Calculated properties

- SrPd2GaSi(100) slab (P4/nmm, No. 129), 4.3 Å thick film: DFT (r2SCAN) N(E) within ~0.2 eV of E_F 0.374 states/eV per atom
- SrAu4ZnIn, thin (100)-oriented layer, ~7 Å thick: DFT (r2SCAN) N(E) within ~0.2 eV of E_F 0.297 states/eV per atom
- Au3Cu (Pmmm), (110) surface, 8.1 Å film: DFT (r2SCAN) N(E) within ~0.2 eV of E_F 0.353 states/eV per atom
- Mn3Co5Ni2 (P4/mmm), (110) surface, 6.9 Å film: DFT (LDA) (remark: not the ground state) N(E) within ~0.2 eV of E_F 1.547 states/eV per atom, spin polarization near the Fermi level -25.15 %, maximum atom-resolved spin moment 3.793 μB
- FeCr2S4 (C2/m, No. 12): r2SCAN-L N(E) within ~0.2 eV of E_F 0.625 states/eV per atom
- MgLaZnIn2(100) slab (I-4m2, No. 119), 9.0 Å thick film: DFT-PBEsol N(E) within ~0.2 eV of E_F 0.603 states/eV per atom
- Hf3Si2(101) slab (P4/mbm, No. 127), 6.4 Å thick film: DFT-PBEsol N(E) within ~0.2 eV of E_F 0.872 states/eV per atom
- PdAgF4, thin (100)-oriented layer, film thickness ca. 11 Å, Miller indices {110} in the underlying tetragonal lattice, Br substitution at the outermost F positions: DFT-PBEsol N(E) within ~0.2 eV of E_F 0.457 states/eV per atom